First-principles data

When the point defect Ag$_{Hf}$ in monoclinic HfO$_2$ (charge -2, spin 1/2, about C1 symmetry, nucleus: Hf with 7 O at 1.97 to 2.25 Å, 3.82 Å from the atom with the most spin) is calculated with PBEsol on HSE06 geometries (remark: hardly checked against measurements for such a metal; the isotropic part lacks core polarization), the isotropic ¹⁷⁷Hf hyperfine coupling a is 6.62 MHz and the axial ¹⁷⁷Hf hyperfine coupling b (A∥ = a + 2b) is 1.06 MHz.